DFT results

Formula & Symmetry & Functional & Remark & Result & lab value \\
\hline
ZrTiIr₂As₂ & Pm & HSE & - & computed minimum direct band gap 1.30 eV; computed energy gap including spin-orbit interaction 1.15 eV; computed lowest direct bandgap including spin-orbit interaction 1.15 eV & - \\
MgBeTe2 & Pmn21 & HSE & - & computed minimum direct band gap 2.72 eV; computed energy gap including spin-orbit interaction 2.48 eV; computed lowest direct bandgap including spin-orbit interaction 2.48 eV & - \\
NaBa₃NbS₆ & R3̄c & r2SCAN+rVV10 & - & computed minimum direct band gap 1.29 eV & - \\
RbCeTe2 & R-3m & HSE & - & computed minimum direct band gap 2.39 eV & - \\
KThO(AsO₄) & C2/c & r²SCAN & - & computed minimum direct band gap 3.54 eV; computed energy gap including spin-orbit interaction 3.41 eV & - \\
Ba₃SrP₂N₆ & P3̄m1 & r²SCAN & - & computed minimum direct band gap 0.97 eV & - \\
C₃₆H₂₆N₈ & P1̄ & HSE & - & computed minimum direct band gap 2.78 eV; computed energy gap including spin-orbit interaction 2.52 eV & - \\
Ba₄Ge₂Te₅Se₃ & P1 & HSE & - & computed minimum direct band gap 1.46 eV; computed energy gap including spin-orbit interaction 1.31 eV; computed lowest direct bandgap including spin-orbit interaction 1.31 eV & - \\
TbHoN₂ & R3̄m & HSE & 4f levels left out & computed minimum direct band gap 1.26 eV & - \\
LaAgSnTe₃ & P2₁/m & HSE & - & computed minimum direct band gap 1.33 eV; computed energy gap including spin-orbit interaction 1.10 eV; computed lowest direct bandgap including spin-orbit interaction 1.27 eV & - \\
CrSbS & P2₁3 & r²SCAN & - & computed minimum direct band gap 1.27 eV; computed energy gap including spin-orbit interaction 0.83 eV & - \\
TbHo₂TmN₄ & P2/m & HSE & 4f levels left out & computed minimum direct band gap 0.89 eV & - \\
KTlAg₂Cl₆ & R3 & HSE & - & computed minimum direct band gap 1.93 eV; computed energy gap including spin-orbit interaction 1.91 eV; computed lowest direct bandgap including spin-orbit interaction 1.91 eV & - \\
BiIn₂RuO₈ & Cmmm & HSE & - & computed minimum direct band gap 1.57 eV & - \\
beta-Bi₂Ti₄O₁₁ & - & GW (G₀W₀@r2SCAN) & - & computed minimum direct band gap 4.20 eV; QP renormalization factor Z_VBM 0.74; quasiparticle renormalization factor Z at the CBM 0.74; computed energy gap including spin-orbit interaction 3.76 eV; computed lowest direct bandgap including spin-orbit interaction 4.19 eV & Bi2Ti4O11 (monoclinic, C2/c): optical gap = 3.24 eV (powder, UV-Vis diffuse reflectance) \\
Na₃Ag₃HgCl₈ & R3̄m & HSE & - & computed minimum direct band gap 3.42 eV; computed energy gap including spin-orbit interaction 3.39 eV; computed lowest direct bandgap including spin-orbit interaction 3.39 eV & - \\